Formula; Symmetry; Case; Method; Remark; Result
Ir(Me-amd)(CO)2 adsorbed on Ir(111) precovered with 5.0 C2H5 per nm²; -; 1.61 nm² cell, Me-amd: N,N'-dimethylacetamidinate; r2SCAN+rVV10//rev-vdW-DF2; the same calculation in rev-vdW-DF2 missed its lab check on clean surfaces; "adsorption energy ΔE_ads (exothermic negative) -1.97 eV; adsorption energy penalty vs. the clean surface (positive = weaker binding) 1.99 eV"
amorphous In-Ga-Zn oxide (In:Ga:Zn = 3:2:1); -; "Zn atom (bonded to 5 O; 3.85 Å from the defect) at interstitial H (charge -1; as H on metal; nearest metals Zn at 1.6 Å, In at 1.9 Å, In at 2.8 Å, Ga at 3.1 Å and In at 3.4 Å)"; DFT (r2SCAN); "not checked against measurements; a learned potential made the glass; usually not the lowest form at this charge; includes a lasting rearrangement of the glass; without the cell's charged background, about 0.2 eV higher per unit of positive charge; with the core hole its sign may differ"; "Zn 1s BE shift (initial state only) vs. mean Zn BE of the defect-free film -0.61 eV; initial-state Zn 1s core-level shift (CLS) from the same atom's binding energy in the pristine structure -0.12 eV"
a-GeO2; -; reaction Ge-O + NH3 → Ge-NH2 + H-O of one molecule with one Ge-O bond, at one 1.76 Å bond picked as typical, with the attacked Ge bonded to O at 1.76, O at 1.76, O at 1.76 and O at 1.77 Å, and the leaving O to 2 Ge at an angle of 126° to the bond; transition-state theory on r2SCAN+rVV10; "not checked against measurements; a learned potential made the glass; other bonds change too; the highest of 2 saddles; includes a lasting rearrangement of the glass; a higher saddle may lie on the way; no tunnelling or back reaction"; "log10 of the number of reactions per bond per second at 400 °C when equilibrated with the gas at 1 bar -1.7; log10 of the number of reactions per bond per second at 900 °C when equilibrated with the gas at 1 bar 1.1"
an As vacancy near the interface of HfO2 on In-terminated InAs(001); -; 5.0 Å into the InAs from interface 1, the upper cation-terminated (001) face of InAs against HfO2, at a site bonded to 4 In; HISS; "one site in one model; a metastable level in HSE06; the same calculation in HSE06 missed its lab check"; energy of the +3/+2 transition level relative to the valence-band edge of InAs 0.42 eV
bare (10-10) face of AlN; -; "Si atom (in C6H16NSi; bonded to 2 H and N, and to N of the surface) of reacted SiH3(NiPr2) (split into C6H16NSi (on Al and N) and H (on Al)), coverage 1.08 per nm²"; PBEsol ΔSCF on r2SCAN+rVV10 geometries; "its lab check passed, but had no case like this; other products may be lower"; EB(Si 2p3/2) (adsorbate-free surface E_vac = 0, calibrated to one experimental line) 106.39 eV
Si_1 on Zn(0001); -; -; transition-state theory on PBEsol with r2SCAN+rVV10's prefactor; the same calculation in r2SCAN+rVV10 missed its lab check on barriers; "per-path rate constant for hopping in the lowest-barrier direction at 25 °C 1.9e+10 s⁻¹; per-path rate constant for hopping in the lowest-barrier direction at 100 °C 5.7e+10 s⁻¹; per-path rate constant for hopping in the lowest-barrier direction at 250 °C 2.1e+11 s⁻¹"
amorphous indium zinc oxide with an atomic In:Zn ratio of 1:2; -; "In atom (with a share of the trapped electrons; neighbours O at 2.18, 2.18 and 2.24 Å; nearest metal Zn at 2.56 Å; 1.91 Å from the defect) at an O vacancy holding one H (charge -1; as H on metal; the missing O was bonded to 2 In and 2 Zn; nearest metals Zn at 1.9 Å, In at 1.9 Å, Zn at 2.4 Å, In at 2.6 Å and Zn at 3.0 Å)"; LAK ΔSCF on r2SCAN geometries; "not checked against measurements; a learned potential made the glass; it may ionize in a larger cell; metals trap two of the electrons, and in HSE06 such forms are almost never as stable as charge +1; without the cell's charged background, about 0.2 eV higher per unit of positive charge"; In 3d XPS binding energy shift vs. the mean over In atoms in the defect-free film -0.45 eV
a-In–Ga–Zn–O with cation ratio In:Ga:Zn = 1:3:2; -; "Ga atom (bonded to 4 O; 3.31 Å from the defect) at an O vacancy holding one H (charge -1; as H on metal; the missing O was bonded to 2 Ga and 2 Zn; nearest metals Ga at 1.8 Å, Zn at 2.2 Å, Ga at 2.4 Å, Zn at 3.3 Å and Ga at 3.6 Å)"; HSE06 on r2SCAN geometries; "such values missed their lab check; a learned potential made the glass; metals trap two of the electrons, and in HSE06 such forms are almost never as stable as charge +1"; quadrupole interaction constant C_Q of the ⁷¹Ga nucleus -20.6 MHz
α-cristobalite SiO2(101) surface with 4.9 single silanol groups per nm²; -; band of the O-H stretch of weakly hydrogen-bonded OH bonded to Al and Si (one mode per cell) at the reacting site after the step O-SiMe3* + AlMe2(OiPr) → O-AlMe(OiPr)* + SiMe4 (earlier: SiMe3(NMe2) binds at O-H and loses NMe2 as HNMe2), 1.6 nm² cell; r2SCAN+rVV10; "such values missed their lab check in r2SCAN+rVV10; the product may have lower forms; rough for a hydrogen-bonded group"; Morse estimate of the anharmonic vibrational wave number 3415 cm⁻¹
Ti(CH3)Cl3(ad) + H(ad) → Ti(CH3)Cl2(ad) + HCl(ad) on TiSi2(021) (C49 phase, Si termination, a < c < b); -; -; harmonic transition-state theory on RPBE//rev-vdW-DF2; "the surface itself rearranges; only an estimate, as no saddle converged"; base-10 logarithm of the per-site reverse rate constant in s⁻¹ at 300 °C and unit coverages 8.2
monoclinic zirconium dioxide; #14; complex of a niobium-on-zirconium substitution and an yttrium-on-zirconium substitution, in its lowest form at each charge; DD-r2SCAN; not checked against measurements; "P_min (q = 0), lowest principal value of the elastic dipole tensor Pij (P > 0 for expansion) 0.3 eV; intermediate eigenvalue of the elastic dipole tensor in charge state 0 (positive for lattice expansion) 2.6 eV; P1 in the 0 charge state (elastic dipole principal values ordered P1 ≥ P2 ≥ P3, positive for dilatation of the crystal) 5.3 eV"
one S atom on free-standing monolayer 1H-WS2 with two S vacancies, one in each face and as close as they can be; -; at the transition state for passing through; rev-vdW-DF2 on r2SCAN+rVV10 geometries; "bonds of the sheet break open; changing places with one of the sheet's atoms may be far easier"; total magnetic moment 2 μB
aqueous oxidation of the Ge-H bond of Ge(GeH3)3-H (a cluster model of germanium) by peracetic acid with HF; -; 3 further explicit waters, etchant at 1 mol/L, its parts already together, one-step oxidation; ωB97M-V/C-PCM//B3LYP-D4; "this method missed its lab check; probably too high, as this functional overestimates saddles with a long O-O bond"; free-energy barrier from the separated reactants for formation of the Ge–O and H–O bonds with cleavage of the Ge–H and O–O bonds at 25 °C 136.6 kJ/mol
dissociation of adsorbed Si2Cl6 into 2 SiCl3* on Si-terminated CoSi2(111) precovered with 3.6 CO nm⁻²; -; 1.12 nm² cell; r2SCAN+rVV10//rev-vdW-DF2; "the same calculation in rev-vdW-DF2 missed its lab check on clean surfaces' barriers; only an estimate, as no saddle converged; the clean surface's value is doubtful"; difference in gas-referenced transition-state energy between the covered and clean surfaces (covered − clean) -0.54 eV
gallium antimonide; #216; recoil event initiated on the gallium sublattice, bonded to 4 Sb, 144-atom cell at 0 K, kicked along [-1 1 0.2], 43° from pointing at a bonded neighbour, on a line that passes 0.6 Å from the Ga atom 4.3 Å ahead, one trajectory after a recoil of 7.57 eV; RPBE on r2SCAN geometries; not checked against measurements; stored defect energy after relaxation 3.13 eV
rutile-phase GeO2 (space group P42/mnm) with 4.17% of the Ge atoms replaced by W (1.5×10²¹ cm⁻³); -; periodic array of neutral dopants, at the undoped r2SCAN lattice, site symmetry mmm, no spin-orbit coupling; DFT (r2SCAN); "not checked against measurements; another form is close in energy, and other methods may prefer it; dopant states pin the Fermi level, so the carrier count is an estimate"; "mean position of the second-lowest majority-spin-channel W-d state in the conduction band with respect to the valence-band top 3.64 eV; bottom of the second-lowest W d level in the conduction band in the majority-spin channel, referenced to the valence band maximum 3.62 eV; top of the second-lowest majority-spin W d level in the conduction band above the valence band edge 3.67 eV; filling of the second majority-spin W d level counted up from the lowest, in the conduction band 0.0 %; second-lowest majority-spin W d conduction-band level weight on W 76 %"